{"compound": "bixbyite In2O3", "system": "V_In–V_O, charge 0, spin 1/2, on the In site with 6 O at a mean 2.19 Å, about C1 symmetry, nucleus: In with 6 O at 2.09 to 2.22 Å, 2.17 Å from the atom with the most spin", "method": "r2SCAN on HSE06 geometries", "remark": "this charge is never the stable one; the isotropic part lacks core polarization", "indium-115 isotropic HFC constant [MHz]": -110, "b(¹¹⁵In) (A∥ = a + 2b) [MHz]": -3.17}
{"compound": "ZnGaInO4", "space_group": "P2/m", "system": "Zn_Ga–Zn_Ga, Ga and Zn ordered in rows, charge -1, spin 1/2, about Cs symmetry, nucleus: In with 6 O at 2.16 to 2.21 Å, 3.28 Å from the atom with the most spin", "method": "HSE06", "remark": "the isotropic part lacks core polarization", "indium-115 isotropic HFC constant [MHz]": -13.1, "b(¹¹⁵In) (A∥ = a + 2b) [MHz]": -0.07}
{"compound": "cubic InP", "space_group": "F-43m", "system": "In_i, charge +2, spin 1/2, about Td symmetry, nucleus: In with 4 P at 2.54 to 2.64 Å, 5.26 Å from the atom with the most spin, mean of 4 alike", "method": "r2SCAN on HSE06 geometries", "remark": "the isotropic part lacks core polarization; in a test radical the isotropic part was over 25% off the all-electron value", "indium-115 isotropic HFC constant [MHz]": 390, "b(¹¹⁵In) (A∥ = a + 2b) [MHz]": 28.1}